crystal & space group & system & theory & remark & result \\
\hline
β-Si3N4 & P63/m & Ge on Si's site next to P on Si's site, charge 0, spin 1/2, about C1 symmetry, nucleus: Ge with 4 N at 1.86 to 2.02 Å, part of the defect and with the most spin & DFT-HSE06 & this charge is never the stable one; the isotropic part lacks core polarization & smallest-magnitude principal value of the ⁷³Ge hyperfine tensor -664 MHz; principal HFCC A(⁷³Ge), intermediate in magnitude -667 MHz; largest-magnitude principal value of the ⁷³Ge hyperfine tensor -701 MHz \\
clean Mo(110) + 1.2 S/nm² & - & recoil ejection of MoS from the surface, kick along the outward normal to the group MoS as a whole with ligands that it shared with its neighbours, which has 10 Mo-Mo and 3 S-Mo bonds to the surface and whose Mo lies 1.66 Å below the highest atom, 0.84 nm² cell at 0 K, one trajectory after a recoil of 10.77 eV, the departing fragment being the kicked atoms with any ligands that hung on them, less any that have broken away & r²SCAN molecular dynamics & - & F_max, restoring force on the departing fragment 5.31 eV/Å; rise of the departing fragment at the maximum attractive force 0.81 Å \\
an extra Ir atom in amorphous InGaZnO4 & - & charge +3, Fermi level at mid-gap, mean over cells' lowest sites & DFT-r2SCAN & not checked against measurements; a learned potential made the glass; charge or spin leaves the guest in some cells & solution energy relative to bulk Ir 0.42 eV; solution energy referenced to the isolated Ir atom -6.68 eV \\
single V atom adsorbed on Ir(100) & - & - & RPBE & the same calculation in r2SCAN+rVV10 missed its lab check on metal adatoms & E_ads (vs. isolated atom, negative = bound) -5.779 eV \\
m-HfO2 & - & nearest-neighbor N_O–N_O pair, on the O site with 3 Hf neighbours at a mean 2.08 Å and the O site with 3 Hf neighbours at a mean 2.08 Å, net spin 0 μB at charge 0 and 1 μB at charge -1, in a metastable form at charge -1 & DFT-HSE06 & it has rearranged away from the named sites; one charge is never the lowest (negative U) & ΔQ (0/-1) 3.83 amu^½ Å; largest atomic displacement between the 0 and -1 charge states 0.28 Å \\
otherwise clean InAs(110) surface & - & reaction C2H5* + H* → C2H6(g) (recombinative desorption) at two bonded surface atoms (In-C2H5 and As-H), 1.57 nm² cell & transition-state theory on rev-vdW-DF2//r²SCAN+rVV10 & r2SCAN+rVV10 missed its lab check on barriers & base-10 logarithm of the barrier-crossing rate constant in s⁻¹ at 400 °C 3.0; base-10 logarithm of the barrier-crossing rate constant in s⁻¹ at 550 °C 4.8; base-10 logarithm of the barrier-crossing rate constant in s⁻¹ at 700 °C 6.0 \\
the aqueous cleavage of the Sc-N bond of Sc(OH)2(H2O)-NHSc(OH)2(H2O) (a cluster model of ScN) by acid hydrolysis with H3O⁺ & - & 3 further explicit waters, etchant at 1 mol/L, hydrolysis & PBE0-D3(BJ)/SMD//B3LYP-D4 & this method missed its lab check; includes the metal's uptake of water; the metal may hold too few waters; forms with a further bridge, which can be much lower, were left out & G_rel of the reactant complex (RC) at 25 °C, with the infinitely separated reactants set to zero -99.8 kJ/mol; Gibbs energy of the transition state relative to the separated reactants (Sc-N breaks and 2 H transfers, 25 °C) -50.8 kJ/mol; ΔG_PC relative to isolated reactants (T = 25 °C) -157.3 kJ/mol \\
Al(C2H5)3 on Al3Sc(111) with mixed Al/Sc termination and a Me-amd precoverage of 2.5 per nm² & - & 2.03 nm² cell, Me-amd: N,N'-dimethylacetamidinate & optB88-vdW//rev-vdW-DF2 & the same calculation in rev-vdW-DF2 missed its lab check on clean surfaces; the layer rearranges into a higher form than its reference, and a lower one may exist; the clean surface's cell may differ in width & weakening of adsorption relative to the clean surface (positive if weaker) 0.39 eV \\
h-BN & - & nearest-neighbor N_B–Be_B pair, at the measured lattice, charge +1 & DFT-r2SCAN & such values missed their lab check & initial-state ΔBE(N 1s) vs. defect-free crystal (single atom at r = 0.7 Å from defect center) 3.68 eV; initial-state ΔBE(N 1s) vs. defect-free crystal (single atom at r = 1.3 Å from defect center) 9.11 eV; initial-state ΔBE(N 1s) vs. defect-free crystal (single atom at r = 1.8 Å from defect center) 4.36 eV; initial-state ΔBE(N 1s) vs. defect-free crystal (single atom at r = 2.0 Å from defect center) -0.27 eV; initial-state ΔBE(N 1s) vs. defect-free crystal (single atom at r = 2.6 Å from defect center) 4.39 eV; initial-state ΔBE(N 1s) vs. defect-free crystal (single atom at r = 2.7 Å from defect center) -0.77 eV \\
Rh & No. 225 & in tension along [221], other stresses relaxed & DFT-PBEsol & - & tensile stress (true) at 1% extension 4.72 GPa; tensile stress (true) at 2.5% extension 11.0 GPa; tensile stress (true) at 5% extension 19.2 GPa; tensile stress (true) at 7.5% extension 24.4 GPa \\
wurtzite ZnO, clean (10-10) surface & - & ordered monolayer of the carboxylic acid C8H8O2 (R-COOH → RCOO* + H*, R = benzyl, H* on a surface anion), 2.98 molecules per nm², 1 per cell & BEEF-vdW on rev-vdW-DF2 geometries & not checked against measurements & reaction energy per molecule relative to the uncoated surface and gas-phase molecules (negative = favorable) -2.46 eV \\
ordered Hf0.5Zr0.5O2 & No. 7 & nearest-neighbor W_Hf–La_Hf pair, polar orthorhombic phase, Hf and Zr in alternate (001) planes, charge -2, spin 3/2, about C1 symmetry, nucleus: Zr with 7 O at 2.08 to 2.22 Å, 3.43 Å from the atom with the most spin & DD-PBE0 on HSE06 geometries & not checked against measurements; the sign means little, as η is near 1 & e²qQ/h (⁹¹Zr) -19.0 MHz \\
amorphous In-Zn mixed oxide with a molar In-to-Zn ratio of 1:1 & - & O atom (bonded to 3 In at 2.12 to 2.16 Å), defect-free, quenched sample 7 & HSE06 on r²SCAN geometries & such values missed their lab check; a learned potential made the glass & ¹⁷O NMR quadrupolar coupling parameter C_Q 4.89 MHz \\
the gas-phase ligand exchange VCl4 + SiH3N(CH3)2 → V(N(CH3)2)Cl3 + SiH3Cl & - & - & ωB97X-D3(BJ) & - & Δ_rS(298 K, 1 bar) 5.1 J/(mol K); vibrational zero-point term in Δ_rH -0.6 kJ/mol \\
CH3 adsorbed on Al/Ni-terminated NiAl(110) precovered with 3.7 (Cp) per nm² & - & 1.64 nm² cell & optB88-vdW//rev-vdW-DF2 & the same calculation in rev-vdW-DF2 missed its lab check on clean surfaces & E_ad (negative = bound) -1.74 eV \\
Be segregated to the coincidence interface between Cu(111) and Ru(0001) & - & one solute atom per 0.72 nm², matched at 13:12 surface cells, rotated by 16.1°, Ru strained by -2.7% and -2.7% & DFT-r2SCAN & not checked against measurements; an idealized interface, with no sites tried inside the Ru; the conductor would break within itself first & free-surface segregation energy of a substitutional solute in copper, segregated to the Cu fracture surface (negative if bound) 0.01 eV \\
amorphous In-Zn mixed oxide with a molar In-to-Zn ratio of 1:3 & - & Zn atom (bonded to 4 O; 3.46 Å from the defect) at interstitial H (charge -1; as H on metal; nearest metals Zn at 1.5 Å, Zn at 1.8 Å, Zn at 2.1 Å, Zn at 2.7 Å and Zn at 3.1 Å) & LAK on r²SCAN geometries & such values missed their lab check; a learned potential made the glass; usually not the lowest form at this charge & ⁶⁷Zn NMR quadrupolar coupling parameter C_Q -18.0 MHz \\
GaN & - & nearest-neighbor F_i–In_Ga pair, charge -1, atom: N with 3 Ga at 1.87 to 1.99 Å, 1 In at 2.13 Å and 1 F at 2.33 Å, 2.1 Å from the defect & HSE06 ΔSCF on r²SCAN geometries & such values missed their lab check & ΔE_B(N 1s) relative to the perfect crystal -0.96 eV \\
TiI4* dissociation into TiI3* and I* on Al-terminated Al3Ti(110) with 17.9 preadsorbed Ti atoms per nm² & - & 1.4 nm² cell & rev-vdW-DF2 & the program warned about an electronic state & length of the breaking Ti-I bond in the transition state 3.40 Å; TS imaginary mode frequency with a frozen slab (absolute value) 19 cm-1; ΔE_ZPE‡ for the forward reaction -0.01 eV \\
WSi2 & No. 139 & fluorine interstitial migration, in the fastest direction, within the (001) plane, under 1 bar of F2, as if the solution stayed dilute and no compound formed & PBEsol + harmonic transition-state theory on rescaled r²SCAN geometries and vibrations & not checked against measurements & log₁₀[Φ/(atoms m⁻¹ s⁻¹)] at 100 °C -25.4; log₁₀[Φ/(atoms m⁻¹ s⁻¹)] at 400 °C -6.1; log₁₀[Φ/(atoms m⁻¹ s⁻¹)] at 800 °C 3.0 \\
amorphous In-Zn mixed oxide with a molar In-to-Zn ratio of 1:2 & - & Zn atom (bonded to 4 O; 2.62 Å from the defect) at interstitial H (charge -1; as H on metal; nearest metals Zn at 1.6 Å, In at 1.9 Å, Zn at 2.1 Å, Zn at 2.6 Å and Zn at 3.2 Å) & HSE06 on r²SCAN geometries & such values missed their lab check; a learned potential made the glass; usually not the lowest form at this charge & ⁶⁷Zn NMR quadrupolar coupling parameter C_Q 17.4 MHz \\
amorphous Ga-Zn mixed oxide with a molar Ga-to-Zn ratio of 5:1 & - & Ga atom (with a share of the trapped electrons; neighbours O at 1.90, 1.93 and 2.05 Å; nearest metal Ga at 2.49 Å; 1.74 Å from the defect) at an O vacancy (charge 0; the missing O was bonded to 3 Ga; nearest metals Ga at 1.5 Å, Ga at 1.7 Å, Ga at 2.4 Å, Ga at 3.1 Å and Ga at 3.4 Å) & DFT-r2SCAN & such values missed their lab check; a learned potential made the glass & ⁷¹Ga quadrupolar coupling constant C_Q -35.4 MHz; EFG tensor asymmetry 0.55 \\
AlN(10-10) with 1 ML of OH on Al and 1 ML of H on N (1 ML = one per top-layer atom of that element) & - & surface O atom (bonded to H and Al, and to Hf of the adsorbate; accepting an H bond from N, donating an H bond to O; level with the adsorbate-free surface's top heavy atom) beside reacted Hf(NMe2)4 (split into C6H18HfN3 (on O) and C2H7N (with H from the slab, with no bond to the surface)), coverage 1.08 per nm² & PBEsol ΔSCF on r²SCAN+rVV10 geometries & its lab check passed, but had no case like this; the surface is metastable, as it has a lower form; other products may be lower & O 1s binding energy (referenced to the vacuum level of the adsorbate-free surface, calibrated to one measured line) 536.49 eV \\
first transition state (TS1) for H2PO4⁻ attack on TaO(OH)2-OTaO(OH)2 (a cluster representing Ta2O5) leading to Ta–O bond rupture in water & - & 3 further explicit waters, etchant at 1 mol/L, a path on which the metal first binds the new group; at this point: Ta-O forms & ωB97M-V/SMD//B3LYP-D4 & - & Wiberg index of the scissile Ta–O bond to the leaving group 1.02 \\